| compound | symmetry | system | method | remark | result |
|---|---|---|---|---|---|
| AuBi2As | - | (11-20)-oriented film, roughly 10 angstroms thick, using the ordered phase's crystallographic axes, outermost gold atoms replaced by nickel | PBEsol | doubtful | density of electronic states g(E) within roughly 0.2 eV on either side of the Fermi level 0.602 states/eV per atom |
| ordered Zr0.5Ti0.5C(11-20) | R-3m | film 8.0 angstroms in thickness | r²SCAN | - | density of electronic states g(E) within roughly 0.2 eV on either side of the Fermi level 0.372 states/eV per atom |
| Hf4Zr2AlAs2 | Amm2 | - | HSE06 | - | ΔEf -0.74 eV per atom |
| Y6Co2Zn | Immm | Co-site Mn (MnCo) (9-fold site), 1-in-8 replacement | HSE12s | - | density of electronic states g(E) within roughly 0.4 eV on either side of the Fermi level 0.814 states/eV per atom; spin polarisation near the Fermi level -0.72 %; total spin magnetic moment of the cell 13.4 Bohr magnetons; highest spin moment of any atom 4.435 Bohr magnetons |
| MgAu6Zn5 | Immm | - | PBEsol | - | ΔEf -0.29 eV per atom |
| Cu2ZnSnS4 | I-4 | - | rev-vdW-DF2 | doubtful | calculated maximum gap around the Fermi energy 0.447 eV |
| LaCo5P3 | Cmcm | P-site Cl (ClP) (6-fold site), 1-in-12 replacement | r²SCAN | - | a-axis lattice constant 3.588 Å; unit cell dimension b 11.42 Å; c-axis lattice parameter 11.41 Å; average distance from the dopant site to its 6 nearest neighbors 2.348 Å; relative change in volume per atom 0.503 % |
| MgCdZn3Te5(11-20) | R3m | film 8.8 angstroms in thickness | PBEsol | - | EA 3.53 eV |
| TiVRuSn | F-43m | Ru-site Mn (Mn_Ru), 1-in-8 replacement | PBEsol+DMFT | - | max. long-lived d moment (PM state) 2.521 Bohr magnetons; maximum equal-time d-shell moment 2.901 Bohr magnetons |
| RbCrSe2(11-20) | R-3m | film 5.7 angstroms in thickness | r2SCAN+rVV10 | - | surface energy γ 0.65 J/m2 |
| Fe4PtPd2Ni3 | P4mm | Cr substituting for Fe (site 4 of 4), 25% Cr | r²SCAN | doubtful | c-axis lattice parameter 17.96 Å |
| NbW4S5Se5 | - | Se-site Br (BrSe) (site 1 of 5) in a sheet, 1-in-10 replacement | PBEsol | - | workfunction 5.35 eV |
| Ni3In2Bi | P-6m2 | neutral Bi on the Ni site (BiNi), 36-atom supercell, elemental reference states | PBEsol | - | defect formation enthalpy ΔHf 3.54 eV |
| FeCu2Al2In2 | F222 | - | r²SCAN | - | average volume per atom 16.2 Å^3/atom |
| CuAl2-type AgIn2 | - | Ag-site Ta (TaAg), 1-in-8 replacement | N12 | - | ΔE_sub 1.46 eV |
| Zr6Co4AgAu | I4/mmm | - | PBEsol | - | ΔEf -0.30 eV per atom |
| CuGeAsS(11-20) | R3m | film 7.6 angstroms in thickness | HSE12s | doubtful: it includes the strain energy of another functional's geometry | surface energy γ 0.60 J/m2 |
| Ru3Pt4NiAl4 | Cm | neutral Al vacancy defect (VAl) (next to 4 Pt and 3 Ru), 36-atom supercell, elemental reference states | PBEsol | - | defect formation enthalpy ΔHf 3.23 eV |
| YCo2P2 | P4/nmm | Co-site Zn (ZnCo) (4-fold site), 1-in-16 replacement | r²SCAN | - | ΔE_sub 0.88 eV |
| Ba2ZrGeO6 | Fm-3m | - | AK13 | - | calculated maximum gap around the Fermi energy 4.287 eV; calculated E_gap (HOMO-LUMO) 4.287 eV |
| Rb2MgI4 | I4/mmm | - | HSE06 | - | VRH shear modulus G 5.53 GPa; isotropic Young's modulus in the Voigt–Reuss–Hill (VRH) scheme 14.50 GPa; c11 23.58 GPa; c12 5.30 GPa; c13 8.15 GPa; c33 24.12 GPa |
| LaCu2 | I41/amd | - | LDA | - | density of electronic states g(E) within roughly 0.2 eV on either side of the Fermi level 0.661 states/eV per atom |
| BaMn2Sn2 | I4/mmm | neutral Sn vacancy defect (VSn), supercell of 25 atoms | HSE06 | - | density of electronic states g(E) within roughly 0.4 eV on either side of the Fermi level 0.291 states/eV per atom; total spin magnetic moment of the cell 0.032 Bohr magnetons; highest spin moment of any atom 4.301 Bohr magnetons |
| Ca2InGaN2 | P4mm | neutral Ga vacancy defect (VGa), supercell of 24 atoms | r2SCAN+SOC | - | density of electronic states g(E) within roughly 0.4 eV on either side of the Fermi level 0.304 states/eV per atom |
| Ir2ZnAl | Fm-3m | - | HSE06 | - | calculated band gap Eg 0.00 eV |
| Sc5SiTe4(100) | I4/m | film 9.1 angstroms in thickness | r²SCAN | - | density of electronic states g(E) within roughly 0.2 eV on either side of the Fermi level 0.594 states/eV per atom |
| InGaAl2O6 | R3m | Ga-site Mg (MgGa), 1-in-4 replacement | optPBE-vdW | - | total spin magnetic moment of the cell 0.930 Bohr magnetons; highest spin moment of any atom 0.335 Bohr magnetons |
| Pb4CdS5(100) | Immm | film 8.2 angstroms in thickness | vdW-DF2 | doubtful: the cells may differ in a second way, such as a distortion that only some of them made, so their differences needn't come from the stated change | valence band maximum below the vacuum level 5.09 eV |
| Y3Au2Al7 | R-3m | - | WC | doubtful: it includes the strain energy of another functional's geometry | ΔEf -0.63 eV per atom |
| HfWTi2O8 | C2/m | neutral Li interstitial, 36-atom cell | HSE06 | - | density of electronic states g(E) within roughly 0.4 eV on either side of the Fermi level 0.103 states/eV per atom; spin polarisation near the Fermi level 99.32 %; total spin magnetic moment of the cell 7 Bohr magnetons; highest spin moment of any atom 0.805 Bohr magnetons |
| V2CoPd | P4/mmm | - | SevenNet-l3i5 (machine-learned potential) | - | c44 59.30 GPa; Poisson's ratio (Hill) 0.383; polycrystalline longitudinal sound velocity 5.494 km/s; transverse wave speed cT in a polycrystalline solid 2.393 km/s; θD^el 343.2 K |
| RbYIn2I6 | R3 | neutral In vacancy defect (VIn) (site 2 of 2), supercell of 30 atoms | HSE06 | - | calculated maximum gap around the Fermi energy 2.234 eV; calculated E_gap (HOMO-LUMO) 0.659 eV; total spin magnetic moment of the cell 1 Bohr magnetons; highest spin moment of any atom 0.344 Bohr magnetons |